Computed values

crystal, system, functional, remark, thermochemical threshold energy at 0 K [eV]
gas-phase electron-impact dissociative ionization BaO + e⁻ → Ba⁺ + O + 2e⁻, -, B2GP-PLYP-D3(BJ)//ωB97X-D3(BJ), not checked against measurements, 10.69
electron-induced loss of a singly charged hydrogen cation from gas-phase TaHF₂ leaving neutral TaF₂ and 2 free electrons, -, B2GP-PLYP-D3(BJ)//ωB97X-D3(BJ), not checked against measurements; a ground state's spin is unsure, 16.68
H-loss channel forming MoH₃⁻ in DEA to gaseous MoH₄, -, r2SCAN-D4//ωB97X-D3(BJ), not checked against measurements, 1.42
dissociative ionization of gas-phase SbHF by electron impact to give SbH⁺ + F + 2e⁻, -, r2SCAN-D4//ωB97X-D3(BJ), not checked against measurements, 13.06
electron-induced loss of a singly charged bromine cation from gas-phase SnBrI leaving neutral SnI and 2 free electrons, -, PBE0-D3(BJ)//ωB97X-D3(BJ), not checked against measurements, 15.05
gas-phase negative-ion formation process CuH + e⁻ → H + Cu⁻, -, r2SCAN-D4//ωB97X-D3(BJ), not checked against measurements, 1.55
Cl-loss channel forming Si₂H₅⁻ in DEA to gaseous Si₂H₅Cl, parent molecule: chlorodisilane, ωB97M-V//ωB97X-D3(BJ), not checked against measurements, 2.69
the gas-phase dissociative electron attachment e⁻ + Zn(Me-amd)2 → Zn(Me-amd) + Me-amd⁻, "Me-amd: N,N'-dimethylacetamidinato", r2SCAN-D4//ωB97X-D3(BJ), not checked against measurements, 1.92
gas-phase dissociative electron attachment e⁻ + AlMe2(SH) → AlMe(SH) + CH3⁻, -, r2SCAN-D4//ωB97X-D3(BJ), not checked against measurements, 3.36
gas-phase dissociative electron attachment e⁻ + Nb(O)Me3 → NbMe3⁻ + O, -, CCSD(T)//ωB97X-D3(BJ), not checked against measurements; some of this molecule's thresholds have a large triples correction, 7.48
gas-phase electron-impact dissociative ionization Si(CF₃)₃ + e⁻ → CF₃⁺ + Si(CF₃)₂ + 2e⁻, -, r2SCAN-D4//ωB97X-D3(BJ), not checked against measurements, 11.58
the gas-phase dissociative ionization e⁻ + SnHF2 → SnHF⁺ + F + 2 e⁻, -, ωB97M-V//ωB97X-D3(BJ), not checked against measurements, 12.85